Calculated properties

formula & symmetry & system & method & vacuum work function [eV] \\
\hline
HgEu & Pm3̄m & (110) face, 8.1 Å thin film & HSE06 & 2.8 \\
GaCo₂Ir & F4̄3m & (110) face, 4.1 Å thin film & vdW-DF & 4.7 \\
Ti₂CrTe₄ & - & slab model of the (110) surface, thickness t ≈ 7 Å (ordered-cell indices) & PBEsol & 4.7 \\
Ga₃Ag₃Mg & - & slab model of the (101̄1) surface, thickness ≈ 13 Å, indices referred to the ordered cell, Cu substituted for the outermost Ag & r²SCAN & 4.3 \\
HfCoAl2 & Cmcm & (001) surface, 6.6 Å film & PBEsol & 3.9 \\
Zr2NiZn3 & P63/mmc & (10-10) surface, 8.8 Å film & HSE06 & 3.5 \\
ZnCo₂Si & - & slab model of the (110) surface, thickness t ≈ 11 Å (ordered-cell indices) & HSEsol & 4.8 \\
CoRuTi₂Si₂ & Pmn2₁ & (010) face, 12.2 Å thin film & r²SCAN+rVV10 & 4.9 \\